Calculated properties

GGA-PBEsol run on Ag impurity in the Σ19 (116)[1-10] symmetric tilt boundary of bcc molybdenum, boundary loaded with 1.63 solute atoms per nm² (remark: the same calculation in r2SCAN missed its lab check) finished: E_seg at the most stable site (reference: most stable site in bulk Mo, negative = bound) = -1.23 eV
GGA-PBEsol run on N diffusion along the coincidence interface of Mo(110) with N-terminated WC-type TaN(0001), matched at 15:14 surface cells, rotated by 0.4°, TaN strained by 1.4% and -0.7% (remark: the same calculation in r2SCAN missed its lab check; an idealized interface) finished: ΔE for moving the solute from its most stable bulk Mo site to the segregation site (negative = downhill) = -2.03 eV
GGA-PBEsol run on H diffusion along the coincidence interface of Mo(110) with Ti(0001), matched at 15:14 surface cells, rotated by 0.4°, Ti strained by 1.4% and -0.6% (remark: the same calculation in r2SCAN missed its lab check; an idealized interface; the defect probably lies lower away from the interface; a lower structure of the clean boundary exists) finished: ΔE for moving the solute from its most stable bulk Mo site to the segregation site (negative = downhill) = -1.10 eV
r²SCAN run on Si diffusion along the coincidence interface of Mo(110) with β-Si3N4(0001), matched at 15:2 surface cells, rotated by 19.5°, Si3N4 strained by 3.6% and 1.5% (remark: this method missed its lab check; an idealized interface) finished: ΔE for moving the solute from its most stable bulk Mo site to the segregation site (negative = downhill) = -0.67 eV